DFT results

rhombohedral GaCoS3 (R3m)
functional: r2SCAN+rVV10
bulk modulus: 55 GPa

cubic Ga2Zr3LiN (Fd-3m)
functional: DFT-r2SCAN
remark: the magnetic order is undecided
magnetic moment: 0.06 μ_B/atom